Calculated properties

| Formula | Space group | System | Method | Remark | Result | experimental value |
|---|---|---|---|---|---|---|
| SnGe2SiO8 | C2 | Sb substituting for Ge, 1 in 4 | DFT (PBEsol) | - | total magnetic moment per cell 1 Bohr magnetons; maximum atom-resolved spin moment 0.217 Bohr magnetons | - |
| rhombohedral BaMo<sub>6</sub>S<sub>8</sub> | R-3, no. 148 | - | DFT (PBEsol) | - | electronic density of states near the Fermi level (within about 0.4 eV) 0.550 states/eV per atom | - |
| hexagonal tungsten disulfide | P6<sub>3</sub>/mmc, no. 194 | - | GLLB-SC | - | average electron effective mass 0.52 m_0 | - |
| Li3Ag | P63/mmc | (0001) surface, 9.3 Å film | DFT (PBEsol) | - | E<sub>surf</sub> 0.67 J m-2 | - |
| PtSb2 | P-3m1 | (11-20) surface, 3.9 Å film | DFT (PBEsol) | - | calculated electronic band gap 0.00 eV | bulk PtSb2 (pyrite, Pa-3): band gap 0.11 eV (little temperature dependence up to room temperature) |
| monoclinic ordered In<sub>0.5</sub>Ga<sub>0.375</sub>Al<sub>0.125</sub>N | Cm, no. 8 | Cd substitutional on In (site 2 of 4), substitution level 1/8 | PBEsol+D3(BJ) | doubtful | total magnetic moment per cell 0.000 Bohr magnetons; maximum atom-resolved spin moment 0.000 Bohr magnetons | - |
| ZrMoN2 | P-6m2 | (11-20) surface, 4.5 Å film | DFT (LDA) | doubtful: it includes the strain energy of another functional's geometry | E<sub>surf</sub> 2.13 J m-2 | - |
| orthorhombic ordered Mg<sub>0.5</sub>Zn<sub>0.5</sub> | Pmmn, no. 59 | - | DFT (PBE) | - | atomic volume 18.5 Å3/atom | - |
| pre-perovskite PbTiO3 | I4/m | Bi substituting for Pb, 1 in 8 | DFT (PBEsol) | doubtful | total magnetic moment per cell 0.333 Bohr magnetons; maximum atom-resolved spin moment 0.057 Bohr magnetons | - |
| (100) rutile vanadium dioxide surface | P4<sub>2</sub>/mnm, no. 136 | slab thickness = 11.3 Å | DFT (r2SCAN) | doubtful: it includes the strain energy of another functional's geometry | E<sub>surf</sub> 0.68 J m-2 | - |
| cubic Zr<sub>3</sub>Cu<sub>2</sub>Zn | Fd-3m, no. 227 | neutral interstitial O atom, supercell of 24 atoms | DFT (PBE) | - | electronic density of states near the Fermi level (within about 0.4 eV) 0.934 states/eV per atom | - |
| (110) orthorhombic FeCoNi<sub>2</sub> surface | Pmmm, no. 47 | slab thickness = 4.0 Å | DFT (PBEsol) | - | workfunction 5.21 eV | - |
| (010) monoclinic SnGeSi surface | Cm, no. 8 | 4.2 Å thick hydrogen-passivated film | DFT (PBEsol) | - | EA 3.02 eV | - |
| PtPdTe4 | P21/c | (001) surface, 13.3 Å film | DFT (LDA) | doubtful: it includes the strain energy of another functional's geometry | E<sub>surf</sub> 0.52 J m-2 | - |
| TaNbB2 | Amm2 | (010) surface, 4.9 Å film | DFT (PBEsol) | - | workfunction 4.10 eV | - |
| orthorhombic ordered AlP<sub>0.2</sub>As<sub>0.6</sub>Sb<sub>0.2</sub> | Imm2, no. 44 | - | DFT (PBE) | - | wavenumber of the lowest-lying optical phonon at the Brillouin zone centre (negative if imaginary) 60.22 1/cm | - |
| half-Heusler LuNiSb | - | Zr substitutional on Lu, substitution level 1/8 | DFT (PBEsol) | - | substitutional energy 0.45 eV | - |
| tetragonal YScInN<sub>3</sub> | I4mm, no. 107 | neutral Sc monovacancy, supercell of 30 atoms | DFT (PBEsol) | - | average outward displacement of the defect's nearest neighbors 0.235 angstrom; largest host-atom relaxation distance 0.369 angstrom | - |
| rhombohedral GeIn<sub>2</sub>Te<sub>4</sub> | R-3m, no. 166 | isolated sheet, layer number N = 1 | DFT (LDA) | - | workfunction 5.37 eV | - |
| rhombohedral ordered In<sub>0.5</sub>Al<sub>1.5</sub>O<sub>3</sub> | R3, no. 146 | - | hybrid DFT (HSE06) | - | calculated electronic band gap 5.47 eV | - |
| (010) orthorhombic CrNb<sub>2</sub>CN<sub>2</sub> surface | Imm2, no. 44 | slab thickness = 4.3 Å | SevenNet-0 (machine-learned potential) | - | E<sub>surf</sub> 0.81 J m-2 | - |
| (110) tetragonal VAu<sub>4</sub> surface | I4/m, no. 87 | slab thickness = 9.2 Å | DFT (PBE) | - | workfunction 4.87 eV | - |
| (11-20) rhombohedral Na<sub>2</sub>HCl surface | R-3m, no. 166 | slab thickness = 3.7 Å | HSE06@PBE | - | calculated direct gap E<sub>g</sub>,dir 4.522 eV | - |
| (100) monoclinic ordered W<sub>0.5</sub>Mo<sub>0.5</sub>Si<sub>2</sub> surface | C2/m, no. 12 | slab thickness = 15.7 Å | DFT (PBE) | - | E<sub>surf</sub> 2.40 J m-2 | - |